Task: estimate the DFT (PBE) result for Mo2Fe21C6 [Fm-3m, #225].
Answer: V/N 9.9 A^3/atom

Q: What does PET-OMAD-S (machine-learned potential) give for germanium nitride (Ge3N4) [I-43d, #220] (+0.75% biaxial strain in the (111) plane)?
A: The V/N is 11.4 A^3/atom.

Q: What does SevenNet-l3i5 (machine-learned potential) give for Ca2ZrTiO6 [I4/m, #87]?
A: The V/N is 12.5 A^3/atom.

Task: estimate the DFT (PBEsol) result for Co2NiSi6 [I4/mmm] (+2.4% biaxial strain in the (001) plane).
Answer: V/N 12.9 A^3/atom